Simulation summary

r²SCAN run on YPdAl (Pnma) finished: phonon-limited resistivity at 300 K = 35.0 μΩ cm